An O atom (bonded to 1 In, 1 Ga and 2 Zn; 3.07 Å from the defect) at interstitial H (charge +1; as a hydroxyl; nearest metals Ga at 2.4 Å, Zn at 2.4 Å, Zn at 2.5 Å, Zn at 2.8 Å and Ga at 2.9 Å) in am-InGaZnO4 was studied in DFT-r2SCAN (remark: not checked against measurements; a learned potential made the glass; without the cell's charged background, about 0.2 eV higher per unit of positive charge; with the core hole its sign may differ), where its initial-state O 1s binding energy relative to the average for oxygen in the defect-free film equals -0.23 eV and its O 1s binding energy shift in the initial-state approximation, relative to the same atom without the defect equals -0.23 eV.

An O atom (bonded to 3 In and 1 Zn; 2.73 Å from the defect) at an O vacancy (charge 0; the missing O was bonded to 3 In and 2 Zn; nearest metals In at 1.5 Å, Zn at 2.2 Å, Zn at 2.3 Å, In at 2.6 Å and In at 2.6 Å) in non-crystalline In-Zn oxide of metal composition In:Zn = 1:5 was studied in DFT-r2SCAN (remark: not checked against measurements; a learned potential made the glass; with the core hole its sign may differ), where its initial-state O 1s binding energy relative to the average for oxygen in the defect-free film equals 0.35 eV and its O 1s binding energy shift in the initial-state approximation, relative to the same atom without the defect equals 0.46 eV.

Within DFT-r2SCAN, an O atom (of a hydroxyl; neighbours Zn at 2.00 Å (which has 4 O), Zn at 2.17 Å (4 O), In at 2.33 Å (4 O); H at 0.977 Å; 0.98 Å from the defect) at interstitial H (charge -1; as a hydroxyl; nearest metals Zn at 2.4 Å, Zn at 2.5 Å, Zn at 2.6 Å, Zn at 2.6 Å and Zn at 2.7 Å) in non-crystalline In-Zn oxide of metal composition In:Zn = 1:3 (remark: not checked against measurements; a learned potential made the glass; it may ionize in a larger cell; metals trap two of the electrons, and in HSE06 such forms are almost never as stable as charge +1; without the cell's charged background, about 0.2 eV higher per unit of positive charge; with the core hole its sign may differ) is found to have an initial-state O 1s binding energy relative to the average for oxygen in the defect-free film of 0.44 eV and an O 1s binding energy shift in the initial-state approximation, relative to the same atom without the defect of 0.11 eV.

An O atom (bonded to 2 In and 1 Ga; 2.96 Å from the defect) at interstitial H (charge +1; as a hydroxyl; nearest metals Ga at 2.3 Å, Ga at 2.5 Å, In at 2.7 Å, In at 3.1 Å and In at 3.3 Å) in amorphous In-Ga oxide (In:Ga = 2:1) was studied in DFT-r2SCAN (remark: not checked against measurements; a learned potential made the glass; includes a lasting rearrangement of the glass; without the cell's charged background, about 0.2 eV higher per unit of positive charge; with the core hole its sign may differ), where its initial-state O 1s binding energy relative to the average for oxygen in the defect-free film equals -0.09 eV and its O 1s binding energy shift in the initial-state approximation, relative to the same atom without the defect equals -0.15 eV.

An O atom (neighbours In at 2.15 Å (which has 5 O), In at 2.16 Å (5 O), In at 2.30 Å (6 O), In at 2.33 Å (6 O); 1.95 Å from the defect) at an O vacancy (charge +2; the missing O was bonded to 4 In; nearest metals In at 2.0 Å, In at 2.2 Å, In at 2.3 Å, In at 3.0 Å and Ga at 3.2 Å) in non-crystalline In-Ga oxide of metal composition In:Ga = 3:1 was studied in DFT-r2SCAN (remark: not checked against measurements; a learned potential made the glass; without the cell's charged background, about 0.2 eV higher per unit of positive charge; with the core hole its sign may differ), where its initial-state O 1s binding energy relative to the average for oxygen in the defect-free film equals 0.60 eV and its O 1s binding energy shift in the initial-state approximation, relative to the same atom without the defect equals 1.09 eV.

Within DFT-r2SCAN, an O atom (neighbours Ga at 1.82 Å (which has 4 O), Ga at 1.90 Å (5 O), Ga at 1.97 Å (5 O)) in am-Ga2O3 (defect-free, quenched sample 3) (remark: not checked against measurements; a learned potential made the glass) is found to have an initial-state O 1s binding energy relative to the average for oxygen in the defect-free film of -0.26 eV.

Within DFT-r2SCAN, an O atom (neighbours Ga at 1.86 Å (which has 4 O), Zn at 1.95 Å (4 O), Zn at 2.07 Å (2 O), In at 2.43 Å (6 O); 3.3 Å from the defect) at an O vacancy holding one H (charge -1; as H on metal; the missing O was bonded to 2 In and 2 Zn; nearest metals In at 2.2 Å, In at 2.2 Å, Zn at 2.5 Å, Zn at 2.9 Å and Zn at 3.0 Å) in amorphous phase of In-Ga-Zn-O with 2:1:2 cation stoichiometry (remark: not checked against measurements; a learned potential made the glass; it may ionize in a larger cell; metals trap two of the electrons, and in HSE06 such forms are almost never as stable as charge +1; includes a lasting rearrangement of the glass; without the cell's charged background, about 0.2 eV higher per unit of positive charge; with the core hole its sign may differ) is found to have an initial-state O 1s binding energy relative to the average for oxygen in the defect-free film of 0.66 eV and an O 1s binding energy shift in the initial-state approximation, relative to the same atom without the defect of 0.85 eV.

Within DFT-r2SCAN, an O atom (bonded to 2 Ga and 2 Zn; 2.69 Å from the defect) at interstitial H (charge +1; as a hydroxyl; nearest metals Zn at 2.5 Å, In at 2.5 Å, Ga at 2.5 Å, Zn at 2.6 Å and In at 2.7 Å) in amorphous phase of In-Ga-Zn-O with 1:3:2 cation stoichiometry (remark: not checked against measurements; a learned potential made the glass; without the cell's charged background, about 0.2 eV higher per unit of positive charge; with the core hole its sign may differ) is found to have an initial-state O 1s binding energy relative to the average for oxygen in the defect-free film of 0.92 eV and an O 1s binding energy shift in the initial-state approximation, relative to the same atom without the defect of -0.24 eV.